{"compound": "4H-SiC", "space_group": "P63mc", "system": "N on C's site next to a vacancy of C, 4H polytype, charge 0, Cs symmetry, atom: the defect's N, with 3 Si as neighbours", "method": "r2SCAN", "single-atom (Einstein) wavenumber (stiffest axis, with all other atoms held) [cm-1]": 712, "single-atom (Einstein) wavenumber (middle axis, with all other atoms held) [cm-1]": 701, "single-atom (Einstein) wavenumber (softest axis, with all other atoms held) [cm-1]": 450}